Calculated properties

With PBEsol, we obtain for SrPtZn (space group P-62m) a formation energy from the elements of -0.6 eV atom⁻¹.

With MS-B86bl, we obtain for Ta2Mo3CrN6 (space group C2/m) an electronic density of states near the Fermi level (within about 0.4 eV) of 0.393 states/eV per atom.

With MS-B86bl, we obtain for the (100) Y2Pd2In surface (space group P4/mbm) (7.7 Å slab) (remark: doubtful: it includes the strain energy of another functional's geometry) a surface energy per unit area of 1.3 J/m².

With r²SCAN+D3(BJ), we obtain for a sheet of Zr3S2Se4 (space group C2/m) (3-layer stack) a cleaving energy of 0.4 J/m².

Calculations on the (101) surface of Mg5Pt3 (space group I4/mcm) (7.0 Å film) with PBEsol yield a calculated Eg of 0.0 eV.

Calculations on neutral hydrogen at an interstitial site (H_i) in Mg2Hf2Ti (space group I4/mmm) (pure-element reservoirs, 25-atom supercell) with r²SCAN+SOC (remark: doubtful: it includes the strain energy of another functional's geometry) yield a formation energy of -0.7 eV.

Calculations on the (10-10) NiWP2 surface (space group P63/mmc) (11.5 Å slab) with r²SCAN yield a surface energy per unit area of 1.9 J/m².

Calculations on a neutral tin antisite on the lead site (Sn_Pb) (site 4 of 4) in Pb8Sn2S5Se5 (space group P-1) (supercell of 40 atoms) with B3LYP yield a calculated largest gap near EF of 0.693 eV and a calculated ε(lowest unoccupied) − ε(highest occupied) of 0.693 eV.